ordered Mg0.2Zn0.8Se0.2Te0.8 [R3m] / r2SCAN / CBM effective mass: 0.16 m_0
Mg3WN4 [C2/m], +0.5% biaxial strain in the (001) plane / PBEsol / CBM effective mass: 1.13 m_0
CH2ClI [Pna2_1], +0.5% biaxial strain in the (001) plane / r2SCAN / CBM effective mass: 1.42 m_0
Cs2F5In [P4/mmm] / r2SCAN+D3(BJ) / CBM effective mass: 0.61 m_0
GeMgO3 [Pbca], -2.25% biaxial strain in the (001) plane / r2SCAN / CBM effective mass: 0.39 m_0
C3H6N10O3 [P1], at 4 GPa / PBEsol+D3(BJ) (remark: doubtful) / CBM effective mass: 4.75 m_0
ordered Cs2Cd0.5Zn0.5Si [C2/m] / r2SCAN / CBM effective mass: 0.50 m_0
CdCu2SSe3Si [Cm] / TASK / CBM effective mass: 0.19 m_0